Simulation summary

formula; space group; system; method; remark; surface energy [J m⁻²]
(011) NbMoO4 surface; #4; -; r2SCAN meta-GGA; may be polar; 1.3
(112) Ba2Zr5N8 surface; #8; -; r2SCAN meta-GGA; -; 0.9
(001) SmOs2Si2 surface; #139; different surface termination; r2SCAN meta-GGA; -; 1.7
(0001) CaZn2Sb2 surface; #164; -; r2SCAN meta-GGA; -; 0.3